DFT results

- SnNiCuAg in F4̄3m, cubic, under biaxial strain of +0.5% in the (001) plane: GGA-PBE average volume per atom 15.4 Å3/atom
- GdCa₄B₃O₁₀ in Cm, monoclinic: PBE+U formation energy from the elements -3.39 eV/atom
- Co3Ni4Cu3 in P3m1, -2% biaxial strain in the (0001) plane: r²SCAN out-of-plane strain ε_⊥ for the (0001) orientation 1.162 %
- B₂AlP₂N in P3m1, trigonal: GGA-PBEsol density of states N(E) averaged over approximately E_F ± 0.2 eV 0.258 states/eV per atom
- vanadium mononitride in P6₃mc, hexagonal, under biaxial strain of +0.5% in the (0001) plane: SCAN density of states at the Fermi level 0.457 states/eV per atom, ⟨v_F⟩ 2.405 10⁵ m/s
- VWO₄ in Pmn2₁, orthorhombic, under biaxial strain of +3% in the (010) plane: BLYP magnetic moment per atom 0.30 μB per atom
- Sn₂Cu₃Ag₃ in Pm, monoclinic: GGA-PBEsol formation energy from the elements 0.04 eV/atom
- Co₂IrSi₆ in P3̄m1, trigonal: r²SCAN density of states N(E) averaged over approximately E_F ± 0.2 eV 0.285 states/eV per atom
- titanium(IV) sulfide, sheet: GFN1-xTB (tight binding) mean 2D Young's modulus 50.84 N/m
- Sn₃TiS₈, sheet: r²SCAN CBM depth below vacuum 5.97 eV
- Zr₂SnPbO₆ in R3m, rhombohedral: SevenNet-0 (machine-learned potential) formation energy from the elements -2.47 eV/atom
- AlGaIn₂O₆ in R3, rhombohedral: LDA CBM effective mass 0.22 m₀